First-principles data

According to r2SCAN on r2SCAN+rVV10 geometries, a C atom (in a molecule with no bond to the surface; bonded to N and 3 C) of intact adsorbed tBuNHNH2 on α-cristobalite SiO₂(101) surface with 4.9 single silanol groups per nm² (surface coverage 0.61 nm⁻²) has a Q_Bader of C (ground state) of 0.38 e, a Bader charge of C with the core hole (hole charge included) of -0.73 e and an adsorbate Bader electron gain in the core-hole state (overstates charge transfer) of 0.06.